DFT results

* molybdenum mononitride in Pnma, No. 62, Sᵢ, another low site, S takes a site of N and pushes that atom out, S next to 6 Mo and 7 N, host N displaced off the lattice sites, 0.08 Å from the nearest ideal N site: PBEsol on rescaled r²SCAN geometries (remark: not checked against measurements; the small cell strains the interstitial, raising its energy) energy relative to the most stable r2SCAN site (S with 6 Mo and 7 N neighbors, host N displaced off the lattice sites) excluding zero-point energy 0.42 eV
* rhodium silicide in Pnma, No. 62, Pᵢ, another low site, P takes a site of Si and pushes that atom out, P next to 6 Rh and 1 Si, host Si displaced off the lattice sites, 0.21 Å from the nearest ideal Si site: r²SCAN (remark: not checked against measurements; the lowest interstitial has a host atom off its site, which may take a high barrier to reach) energy relative to the most stable r2SCAN site (P with 6 Rh and 2 Si neighbors, host Si displaced off the lattice sites) excluding zero-point energy 0.14 eV